Calculated properties

an orthorhombic Ga2 Ni1(011) slab [Immm] (without spin polarization) was studied in r²SCAN, where its surface energy equals 1.3 J/m².
Within r2SCAN+rVV10, a monoclinic Ag11 As3 Ga1 Gd1 Se16(001) slab [Cm] is found to have a surface energy of 0.4 J/m².
a tetragonal P1 W1(103) slab [I4_1md] was studied in r²SCAN, where its surface energy equals 1.8 J/m².
a cubic Cu1 La1 O3(100) slab [Im-3] was studied in r²SCAN (remark: perhaps lowered by a distortion), where its surface energy equals 1.5 J/m².
a rhombohedral Ca2 I1 P1(0001) slab [R-3m] was studied in r²SCAN (remark: may be polar), where its surface energy equals 0.9 J/m².
a triclinic Al1 Na7 O12 Si3 Zn1(100) slab [P1] was studied in r²SCAN, where its surface energy equals 0.6 J/m².
a monoclinic Ga1 Ir2(001) slab [P2/m] was studied in r²SCAN, where its surface energy equals 1.7 J/m².
a cubic Ca3 Cu4 Zn4(111) slab [I-43m] was studied in r²SCAN, where its surface energy equals 1.1 J/m².
Within r²SCAN, a tetragonal Ga1 O6 Sb1 Sn1(100) slab [P4_2nm] is found to have a surface energy of 1.4 J/m².
A (001)-oriented surface of emplectite (BiCuS2) was studied in r2SCAN+D4, where its surface energy equals 0.4 J/m².
a hexagonal Nb2 P1 Se2(0001) slab [P6_3/mmc] was studied in GGA-PBEsol, where its surface energy equals 0.1 J/m².
Within r²SCAN, the (0001) surface of La5Si3 [P63/mcm] (another cut) is found to have a surface energy of 0.8 J/m².
Within r²SCAN, the (321) surface of ScAg3Hg4 [Im-3m] is found to have a surface energy of 0.6 J/m².
Within GGA-PBEsol, a tetragonal Ba2 Nb4 O7(001) slab [I4/mmm] is found to have a surface energy of 0.6 J/m².
Within r²SCAN, the (100) surface of Tb2MgS4 [Fd-3m] (another cut) (remark: may be polar) is found to have a surface energy of 0.9 J/m².
a trigonal Al5 Co4 Si1(11-20) slab [P3m1] was studied in r²SCAN, where its surface energy equals 1.9 J/m².